Calculated properties

Mn4LuCaSi4 (P4/mmm)
functional: r2SCAN
crystal density: 5.43 g/cc
decomposition energy (negative if stable): 21 meV atom⁻¹
crystal binding energy relative to isolated atoms: 4.33 eV/atom
Fermi-level density of states: 0.55 per eV per atom

GaCuTeS (Cc)
functional: r2SCAN+rVV10
κ_lat along the a axis at room temperature from the phonon Boltzmann equation in r2SCAN: 8.79 W/(m·K)
lattice thermal conductivity along the b axis at room temperature (BTE, r2SCAN): 7.80 W/(m·K)
lattice contribution to the c-axis thermal conductivity at room temperature from Boltzmann transport theory at the r2SCAN level: 9.45 W/(m·K)
κ-weighted median phonon MFP (r2SCAN, BTE, 300 K): 156.1 nm
Tr(κL)/3 of the isotopically pure material at room temperature (BTE, r2SCAN functional): 8.97 W/(m·K)
relative weight of four-phonon processes in the scattering of heat-conducting phonons at room temperature (r2SCAN Boltzmann transport): 12.0 %

AlZr4N3 (P63/mmc)
functional: PBEsol
shear modulus: 123 GPa
modulus of elasticity: 303 GPa

HfTe3 (P21/m)
functional: optB86b-vdW
crystal density: 8.11 g/cc
decomposition energy (negative if stable): -7 meV atom⁻¹
Fermi-level density of states: 0.33 per eV per atom

SrBa2TeO6 (R-3)
functional: r2SCAN
remark: without LO-TO splitting
highest Γ-point phonon frequency: 727 cm⁻¹

HgY (Pm-3m)
functional: r2SCAN
crystal density: 9.45 g/cc
decomposition energy (negative if stable): -50 meV atom⁻¹
crystal binding energy relative to isolated atoms: 2.88 eV/atom
Fermi-level density of states: 0.675 per eV per atom

SnTi3O8 (P2)
functional: HSE06
a-axis lattice thermal conductivity at room temperature (BTE, HSE06): 7.88 W/(m·K)
κL along b at room temperature (BTE, HSE06): 5.37 W/(m·K)
c-axis κl at room temperature obtained by solving the BTE at the HSE06 level: 9.05 W/(m·K)
phonon mean free path at which the normalized cumulative κL reaches 0.5 (BTE with HSE06, T = 300 K): 38.2 nm
isotopically pure mean κL at room temperature (HSE06, BTE): 7.48 W/(m·K)
4ph share of the total scattering rate of heat-carrying phonons at room temperature (HSE06 phonon BTE): 5.0 %

CaGeN2 (I-42d)
functional: r2SCAN
heat of formation: -0.80 eV/atom

CuNi2Mn3(PO4)6 (R3)
functional: r2SCAN
heat of formation: -2.01 eV/atom

GeO (germanium monoxide) (P212121)
functional: G0W0 from r2SCAN
electron Fermi-surface complexity factor from one-shot GW: 1.4
G0W0 electron effective mass along the lightest direction: 0.38 mₑ
largest principal electron effective mass (G₀W₀): 1.44 mₑ
assured Fermi surface complexity factor for electrons from G0W0: 1.4
assured conduction-band density of states effective mass in the G0W0 approximation: 0.77 mₑ

pyrochlore La2Hf2O7 (Fd-3m)
functional: BSE on r2SCAN
linear dichroism at the O 1s absorption edge: 0.00 Mb
redshift of the first oxygen K-edge peak from the conduction band onset by the Bethe-Salpeter equation: 0.6 eV

AlSr3As3 (Cmce), (001) facet
functional: r2SCAN+rVV10
E_surf: 0.56 J/m^2